First-principles data

HISS gives the Li_Hf defect in monoclinic hafnium(IV) oxide (spin-polarized, total moment 1 μB at charge state 0 and 0 μB at charge state -1) (remark: such barriers missed their lab check, and real ones can be far lower) a classical capture barrier from the configuration-coordinate curves (electron capture at charge 0) of 1.41 eV and a Marcus capture barrier (electron capture at charge 0) of 1.21 eV. HISS gives the N_Si defect in β-trisilicon tetranitride (space group P6₃/m) (spin-polarized, total moment 0 μB at charge state +1 and 1 μB at charge state 0) (remark: a lower electronic state was found; the carrier changes its orbital on the way; such barriers missed their lab check, and real ones can be far lower) a classical capture barrier from the configuration-coordinate curves (hole capture at charge 0) of 0.02 eV. HISS predicts that the Co_Si defect in diamond cubic elemental silicon (spin-polarized, total moment 2 μB at charge state -1 and 3 μB at charge state -2) (remark: such barriers missed their lab check, and real ones can be far lower) has a classical capture barrier from the configuration-coordinate curves (electron capture at charge -1) of 0.15 eV, a Marcus capture barrier (electron capture at charge -1) of 0.14 eV and a Marcus capture barrier (hole capture at charge -2) of 1.94 eV. DFT-r2SCAN gives the Ge_N defect in alpha-gallium mononitride (spin state with total moment 3 μB for defect charge +2 and 2 μB for defect charge +1, metastable form of the defect at charge +1) (remark: the carrier changes its orbital on the way; from an extrapolated curve; such barriers missed their lab check, and real ones can be far lower) a classical capture barrier from the configuration-coordinate curves (electron capture at charge +2) of 0.95 eV.